With DFT-r2SCAN, we obtain for Li2IrIn in F-43m, cubic a real dielectric function ε_1(633 nm) of -12 and an Im(ε) at 633 nm of 14.

Calculations on ScPd5Ge in P4/mmm, tetragonal with DFT-r2SCAN yield a real dielectric function ε_1(633 nm) of 7.2 and an Im(ε) at 633 nm of 31.

With DFT-r2SCAN, we obtain for MgRh4Ir3 in C2/m a real dielectric function ε_1(633 nm) of -28 and an Im(ε) at 633 nm of 32.

With DFT-r2SCAN, we obtain for Ni2AuGa in P4/mmm, tetragonal a real dielectric function ε_1(633 nm) of -8.0 and an Im(ε) at 633 nm of 21.

With DFT-r2SCAN, we obtain for Nb4V2Mo3 in P-3m1 a real dielectric function ε_1(633 nm) of -2.0 and an Im(ε) at 633 nm of 27.

With DFT-r2SCAN, we obtain for Co2PdPt3 in P4/mmm, tetragonal a real dielectric function ε_1(633 nm) of -15 and an Im(ε) at 633 nm of 25.

With DFT-r2SCAN, we obtain for Ba4YNb3O12 in Im-3m, cubic a real dielectric function ε_1(633 nm) of 2.4 and an Im(ε) at 633 nm of 0.21.

Calculations on Cm3CoAl3Ge2 in P-62m, hexagonal with DFT-r2SCAN yield a real dielectric function ε_1(633 nm) of 10 and an Im(ε) at 633 nm of 27.

Calculations on ordered V3Sn0.5Si0.5 in Pm-3, cubic with DFT-r2SCAN yield a real dielectric function ε_1(633 nm) of -3.2 and an Im(ε) at 633 nm of 29.

With DFT-r2SCAN, we obtain for CaAu7Zn5 in Imm2 a real dielectric function ε_1(633 nm) of -20 and an Im(ε) at 633 nm of 17.

With DFT-r2SCAN, we obtain for Zr6TiAs2 in P-62m, hexagonal a real dielectric function ε_1(633 nm) of -3.2 and an Im(ε) at 633 nm of 26.

With DFT-r2SCAN, we obtain for SrIrGe2 in Cmcm a real dielectric function ε_1(633 nm) of -2.6 and an Im(ε) at 633 nm of 14.